MoW2Se3Te3 (Cm) / MS2 (remark: doubtful: it includes the strain energy of another functional's geometry) / mixing energy relative to MoSeTe and WSeTe in the R3m structure -2.017 meV/atom